At the optB88-vdW//rev-vdW-DF2 level, SiH₃F* → SiH₃* + F* on the Si-terminated NbSi₂(10-12) surface (remark: the same calculation in rev-vdW-DF2 missed its lab check) shows an activation energy from the adsorbed reactant of 0.57 eV and a saddle-point energy with respect to the gaseous reactant of -0.28 eV.

At the RPBE//rev-vdW-DF2 level, surface-bound CH₃O on the (111) facet of rhodium (in-plane cell area 1.01 nm²) shows an average formation energy per adsorbate at a coverage of 1.0 nm⁻², relative to gas-phase CH₄, H₂O and H₂ of 1.68 eV, an average formation energy per adsorbate at a coverage of 3.0 nm⁻², relative to gas-phase CH₄, H₂O and H₂ of 1.71 eV, an average formation energy per adsorbate at a coverage of 4.0 nm⁻², relative to gas-phase CH₄, H₂O and H₂ of 1.72 eV, an average formation energy per adsorbate at a coverage of 5.0 nm⁻², relative to gas-phase CH₄, H₂O and H₂ of 1.83 eV, an average formation energy per adsorbate at a coverage of 6.0 nm⁻², relative to gas-phase CH₄, H₂O and H₂ of 1.89 eV and an average formation energy per adsorbate at a coverage of 7.0 nm⁻², relative to gas-phase CH₄, H₂O and H₂ of 1.93 eV.

According to LAK on r²SCAN geometries, a Ga atom (bonded to 5 O; 3.36 Å from the defect) at an O vacancy (charge +2; the missing O was bonded to 1 In, 1 Ga and 2 Zn; nearest metals Zn at 2.1 Å, Zn at 2.3 Å, In at 2.5 Å, Zn at 3.0 Å and Ga at 3.1 Å) in a-InGaZnO₄ (cooling rate 3 K/ps) (remark: such values missed their lab check; a learned potential made the glass; includes a lasting rearrangement of the glass) has a C_Q(⁷¹Ga) of -6.3 MHz.

At the RPBE level, cubic RhBe (space group Pm-3m, no. 221) (remark: not checked against measurements) shows a ρ₀λ product (constant mean free path approximation) of 5.51 ×10⁻¹⁶ Ω m².

According to HSE, nitrogen incorporated in place of oxygen in an amorphous oxide of In, Ga and Zn in the atomic ratio 3:1:2 (O site, original bond lengths Ga–O 1.88 Å, Zn–O 2.01 Å, In–O 2.10 and 2.16 Å) (remark: a learned potential made the glass; not checked against measurements, and a related check on crystals missed; a single hole may be bound too weakly; one site in one model; may include the glass's own relaxation) has an effective correlation energy U_eff of -1.40 eV.

According to optB88-vdW//rev-vdW-DF2, bond cleavage in CH₃F* yielding CH₃* and F* on the Mo/N-terminated (001) facet of β-phase Mo₂N (remark: not checked against measurements) has a reaction energy E_rxn, non-interacting separate adsorbates of -1.88 eV.

At the r²SCAN on r²SCAN+rVV10 geometries level, a C atom (bonded to 3 H and C; one of 2 alike) of intact adsorbed ZnEt2 on clean (0001)-oriented α-Al₂O₃ surface (coverage 0.73 × 10¹⁴ cm⁻²) (remark: at best metastable, as a reacted form is lower) shows a Bader atomic charge q(C) in the electronic ground state of 0.05 e, a q_Bader(C) with the core hole (hole charge included) of -1.09 e and a change in adsorbate Bader electron population from the ground state to the core-hole state (overestimates electron transfer) of 0.12.

At the r²SCAN level, silicon-site bismuth in beta-silicon nitride (space group P6₃/m, no. 176) (ground-state configuration in each charge state) (remark: not checked against measurements) shows a V_rel (q = +1, E_F = VBM) of 13.8 Å3, a trace of the relaxation volume tensor for q = +1, E_F at the CBM of 16.1 Å3, a rate of change of the formation energy with equibiaxial tensile strain in (001), charge +1, Fermi level at the top of the valence band of -334 meV/%, a lowest slope of formation energy vs. tensile strain among defect orientations, uniaxial stress along [100], charge +1, Fermi level at the valence band maximum of -115 meV/% and a maximum strain derivative of the defect formation energy over orientations, uniaxial tension along [100], charge state +1, Fermi level at the VBM of -82 meV/%.